With r²SCAN+rVV10, we obtain for RbZn₂(BO₃)F₂ [R32, #155] a modulus of rigidity of 29 GPa and a Young's modulus E of 70 GPa.